Calculated properties

Within r2SCAN, the (010) facet of rubidium aluminate (Pna2₁, No. 33) (11.9 Å thick film) (remark: doubtful: it includes the strain energy of another functional's geometry) is found to have a surface energy of 1.26 J/m².

The (100) facet of TiVO₄ (Cmmm, No. 65) (6.4 Å thick film) was studied in PBEsol, where its surface energy equals 0.34 J/m².

Within LAK, the (11-20) surface of MgCd3ZnTe5 (R3m) (4.5 Å film) (remark: doubtful: it includes the strain energy of another functional's geometry) is found to have a surface energy of 0.24 J/m².

The (010) surface of WMoO4 (Cmmm) (3.5 Å film) was studied in PBEsol, where its surface energy equals 1.50 J/m².

The (11-20) surface of TiMoAlC (P-3m1) (6.0 Å film) was studied in PBEsol, where its surface energy equals 2.81 J/m².

The (11-20) surface of In2BAs3 (P3m1) (6.1 Å film) was studied in PBE, where its surface energy equals 0.13 J/m².

The (001) facet of CaAgZn (C2/m, No. 12) (5.3 Å thick film) was studied in PBEsol, where its surface energy equals 0.71 J/m².

The (100) facet of ferroelectric orthorhombic zirconium dioxide (7.9 Å thick film) was studied in r2SCAN+rVV10 (remark: doubtful: the cells may differ in a second way, such as a distortion that only some of them made, so their differences needn't come from the stated change), where its surface energy equals 1.66 J/m². When ZrO2 (monoclinic, P21/c) is measured, the mean surface energy is 3.4 J/m² (surface enthalpy, anhydrous surface, averaged over facets, calorimetry on nanoparticles).

Within LDA (VWN), the (10-11) facet of LaAu₂ (P6/mmm, No. 191) (13.5 Å thick film) (remark: doubtful: it includes the strain energy of another functional's geometry) is found to have a surface energy of 0.92 J/m².

Within r2SCAN, the (11-20) facet of CdI2-type nickel ditelluride (7.7 Å thick film) (remark: doubtful: it includes the strain energy of another functional's geometry) is found to have a surface energy of 0.60 J/m².

The (001) surface of rock-salt HfC (Fm-3m) (7.0 Å film) was studied in r2SCAN+SOC, where its surface energy equals 1.91 J/m². In experiments on HfC (phase not stated), the mean surface energy is 2.13 J/m² (1723 K, multiphase equilibrium).

The (100) facet of LiFeP (P4/nmm, No. 129) (7.3 Å thick film) was studied in r2SCAN+rVV10 (remark: doubtful: it includes the strain energy of another functional's geometry), where its surface energy equals 1.94 J/m².